Computed values

hydrogenated amorphous SiCN with 39 atomic percent hydrogen (simulated as Si36N22C28H54), reaction Si-H + HCl → Si-Cl + H2 of one molecule with one Si-H bond, one typical bond, r(Si–H) = 1.5 Å, CN(attacked Si) = 1 H + 1 N + 2 C, CN(leaving H) = 1 Si; PBE0-D3(BJ) on r2SCAN+rVV10 geometries (remark: not checked against measurements; the glass is a bond-switching model); energy of the molecule beside the bond before it reacts (relative to the free gas and the empty glass): -0.46 eV